Simulation summary

We ran MACE-MPA-0 (machine-learned potential) on Hf3Fe4In (space group R-3m) and found that its bulk modulus B is 138 GPa. When NiMo7 (space group P4/mmm, tetragonal) (constrained to the TiMo7 lattice) is calculated with DFT (LDA), the electronic DOS in a window of about ±0.2 eV centered on the Fermi energy is 0.934 states/eV per atom. When Ag4CuCl5 (space group R3m, rhombohedral) (+0.8% (0001) biaxial strain) is calculated with GFN1-xTB (tight binding), the hole effective mass m_h* harmonically averaged over directions is 6.998 mₑ. We ran PET-OMat-S (machine-learned potential) on NiFe8Pt (space group Cmmm, orthorhombic) and found that its V/N is 12.0 A^3/atom. When Rb2SnCl4I2 (space group I4/mmm) is calculated with OFR2, the V/N is 32.8 A^3/atom. When AlPb2TaO6 (space group Fm-3m) is calculated with DFT-r2SCAN, the lowest zone-centre optic mode frequency (negative when imaginary) is 13.47 1/cm. We ran HSE06+D3 on As2O3 (arsenic trioxide) (space group R3m, rhombohedral) (ε_[1-100] = -1%, uniaxial) and found that its unit-cell edge length a is 5.265 Å, its density ρ is 3.570 g/cm^3, its ⟨d_NN⟩ is 1.791 Å, its shortest As–neighbor distance in the first coordination shell is 1.790 Å, its longest As–neighbour distance in the first coordination sphere is 1.795 Å and its strain averaged over the two transverse directions is 0.338 %. As measured, unstrained As2O3 (amorphous) has a density of 3738 kg/m³ (298 K). We ran HSE06+D3 on AlPSe (space group P2_1/m, monoclinic) and found that its bulk modulus B is 19 GPa.